First-principles data

PBE+U gives EuCu6Al6 in C2/m a formation energy of -0.28 eV per atom. DFT-r2SCAN gives SnGeO2 in Cm (remark: doubtful: it includes the strain energy of another functional's geometry) a formation energy of -1.13 eV per atom. PET-OMat-S (machine-learned potential) gives Tl2ZnI4 in P21 a formation energy of -0.78 eV per atom. Measurements on MnP (Pnma) find a formation enthalpy of -23 kcal/mol (298 K). DFT-PBEsol gives MnP in Pnma a formation energy of -0.74 eV per atom. DFT-PBE predicts that Er4Co2InGe4 in C2/m has a formation energy of -0.72 eV per atom. PBE+U gives La4AgNiO8 in Cmmm a formation energy of -2.84 eV per atom. MACE-MPA-0 (machine-learned potential) predicts that Co2NiCu in R3m has a formation energy of 0.03 eV per atom. SCAN predicts that Ti2CN in Cm (remark: doubtful: it includes the strain energy of another functional's geometry) has a formation energy of -1.53 eV per atom.